Computed values

- Pd13Te2 (space group P-1, #2): r²SCAN elastic shear modulus 30 GPa, Young's modulus 84 GPa
- TaNb2C3 (space group P63/mmc), no spin: r²SCAN elastic shear modulus 216 GPa, Young's modulus 530 GPa